formula  symmetry  system  theory  remark  result
cubic GaAs  -  Ga-site Cr (Cr_Ga), charge 0, spin 3/2, about C3v symmetry, nucleus: As with 4 Ga at 2.45 to 2.46 Å, 6.18 Å from the atom with the most spin, mean of 6 alike  HSE06 hybrid DFT  rough, as it's sensitive to the k-mesh  quadrupole coupling constant e²qQ/h of ⁷⁵As -8.86 MHz; asymmetry parameter of the electric-field-gradient (EFG) tensor 0.71
wurtzite GaN  P6_3mc  As-Mn pair (As_N–Mn_Ga), charge 0, spin 2, about C3v symmetry, nucleus: As with 3 Ga at 2.30 Å and 1 Mn at 2.31 Å, part of the defect, 2.31 Å from the atom with the most spin  r²SCAN on HSE06 geometries  -  quadrupole coupling constant e²qQ/h of ⁷⁵As 96.5 MHz; net unpaired spin inside the atomic Voronoi polyhedron -0.151 electrons